Computed values

DFT (r2SCAN) predicts that dissolved Sn in Nb2N (P-31m) (rich limits set by the pure elements or spontaneous vacancies, ignoring other compounds) (remark: this method missed its lab check; this route is in doubt) has an equilibrium E_a for Nb-vacancy-assisted diffusion from the ground-state site, Nb-rich of 5.79 eV and an equilibrium activation energy for diffusion by the Nb vacancy mechanism, relative to its most stable site (N-rich limit) of 4.22 eV.